Simulation summary

r²SCAN+rVV10 run on CuMg2InS4 (space group I-42m), (211) surface finished: surface formation energy = 0.85 J/m^2
HSE06+D3 run on In2S3 (space group R-3m, #166) finished: magnetization M = 0.00 μB per atom
harmonic phonons in HSE06 (as a correction to r²SCAN's) run on 2H-BaNiO3 (space group P63/mmc, #194) finished: HSE06 highest zone-center phonon frequency without the non-analytical correction = 667 cm-1, wavenumber of the largest imaginary mode at the HSE06 level (written as negative, 0 if absent) = -33 cm-1, HSE06 frequency of the softest zone-centre optic mode (negative when imaginary) = -8 cm-1, minimum phonon frequency over cell-doubling q-points from HSE06 (negative values denote imaginary frequencies) = -33 cm-1, maximum phonon frequency (HSE06) = 694 cm-1
r2SCAN run on Sc4TiN5 (space group I4/m) finished: energy width ΔE of the transparent range above the lowest plasmon resonance = 0.55 eV, width of the photon-energy interval showing hyperbolic behaviour = 0.00 eV, CIE 1976 a,b chroma = 10, perceptual lightness L* = 55.4, a* value = -9, b* component in CIE L*a*b* color space = -6
r2SCAN run on InSbO4 (space group P2/c) finished: density ρ = 6.89 g/cm^3, energy relative to competing phases = 10 meV atom⁻¹, crystal binding energy relative to isolated atoms = 4.43 eV/atom; vs measured: InSbO4 (tetragonal, P42/mnm): density = 6.89 g/cm³ (calculated from lattice parameters)
r²SCAN+rVV10 run on ZrGe2O6 (space group P-31m, #162) finished: incompressibility = 240 GPa
HSE06 run on K2MgGeTe4 (space group I-42m) finished: magnetization M = 0.00 μB per atom
a calculation of effective masses (r²SCAN on HSE06's structure, without spin-orbit coupling) run on SbSe2 (space group C2/m, #12) finished: absolute CBM offset between spin channels = 0.00 eV, splitting between the lowest and next conduction bands at the conduction band minimum = 0.36 eV, minimum energy spacing between the highest and second-highest valence bands near the band edge = 0.00 eV, minimum eigenvalue of the hole effective-mass tensor = 0.23 mₑ, highest hole effective mass in any crystal direction = 6.63 mₑ, absolute VBM offset between spin channels = 0.00 eV
r2SCAN run on Tb2Ni3B6 (space group Cmmm, #65) (remark: 4f moments left out; the magnetic order is undecided) finished: maximum magnetic moment on an individual atom = 0.31 μB, magnetization = 0.06 T, magnitude of the spin polarization at the Fermi level = 18 %, energy change from FM to the most stable non-FM ordering = 3 meV per magnetic atom
strained cells' levels (r²SCAN, without spin-orbit coupling) run on KInTe2 (space group I4/mcm) finished: electron deformation potential = 0.8 eV
HSE06 run on NdScSe3 (space group Pnma, #62) (remark: 4f levels left out) finished: theoretical minimum direct band gap = 0.87 eV
r2SCAN run on ordered CuAlSe0.5S1.5 (space group C2, #5) finished: density ρ = 3.88 g/cm^3, energy relative to competing phases = 5 meV atom⁻¹, crystal binding energy relative to isolated atoms = 4.21 eV/atom
r2SCAN run on HfNbN2 (space group P4/mmm) finished: E_f = -1.52 eV/atom
r2SCAN run on Fe7Co (space group R-3m), (11-20) surface finished: surface formation energy = 2.57 J/m^2
r2SCAN run on Rh4Zn3As (space group P4/mmm, #123) finished: magnetization M = 0.00 μB per atom
r2SCAN run on FeSb4 (space group C2/m), no spin finished: theoretical E_gap = 0.00 eV
r²SCANh run on YIn(BO3)2 (space group R-3) finished: static dielectric constant = 10.7
r2SCAN run on CaGe4O9 (space group C2, #5) finished: splitting between the lowest and next conduction bands at the conduction band minimum = 2.86 eV, minimum energy spacing between the highest and second-highest valence bands near the band edge = 0.02 eV, minimum eigenvalue of the hole effective-mass tensor = 3.92 mₑ, highest hole effective mass in any crystal direction = 24.38 mₑ, absolute VBM offset between spin channels = 0.00 eV, vertical energy spacing from the valence band edge to the next band below = 0.30 eV
phonons at Γ and the response to a field (r²SCAN+rVV10) run on Zn3Al2Te6 (space group R3, #146) finished: ε_static as supplied to AMSET = 9.9, effective polar phonon energy = 25 meV
r2SCAN run on AcP (space group Fm-3m, #225) finished: volume per atom = 31.5 Å^3/atom
r²SCAN+rVV10 run on AgIn2PS2 (space group I-4m2, #119) finished: incompressibility = 65 GPa
r²SCAN+U run on MgGaVO4 (space group P4122, #91) finished: density ρ = 4.81 g/cm^3, energy relative to competing phases = -11 meV atom⁻¹
HSE06 run on YNbO2(SeO3)2 (space group P21/c, #14) finished: E_f = -1.97 eV/atom
HSE06 run on MgHfN2 (space group I41/amd, #141) finished: theoretical minimum direct band gap = 1.79 eV, density ρ = 8.59 g/cm^3, energy relative to competing phases = -148 meV atom⁻¹
harmonic phonons in HSE06 (as a correction to r²SCAN's) run on Ca2V2O7 (space group P-1) finished: HSE06 rms displacement of O along one axis at 298 K = 0.100 Å, phonon band centre ωav of O at the HSE06 level = 438 cm-1
r²SCAN+rVV10 run on Li2BaTe2 (space group I4/mmm, #139) finished: density ρ = 4.79 g/cm^3, energy relative to competing phases = 28 meV atom⁻¹, crystal binding energy relative to isolated atoms = 3.62 eV/atom
r2SCAN run on Zr2CuSi4 (space group Cmcm, #63), (150) face finished: surface formation energy = 1.79 J/m^2
HSE06 run on AgIn5S8 (space group F-43m, #216) finished: theoretical minimum direct band gap = 1.01 eV
a model fitted to full electron-phonon transport (PBEsol, on bands fitted to HSE06's) run on Sr2La2O5 (space group Cmce, #64) (remark: not converged) finished: maximum n-type power factor (direction-averaged, from a model fitted to full matrix elements) = 2.5 μW/(cm K²)
r2SCAN run on La7Ni16 (space group I-42m, #121) finished: E_f = -0.28 eV/atom
G₀W₀@r²SCAN (with r²SCAN's spin-orbit coupling added) run on InB3O6 (space group C2, #5) finished: theoretical smallest direct gap from G0W0 with spin-orbit coupling = 7.11 eV, theoretical G0W0+SOC direct–fundamental gap difference = 0.38 eV
r²SCAN+rVV10 run on MgBe2As2 (space group P-3m1, #164) finished: E_f = -0.45 eV/atom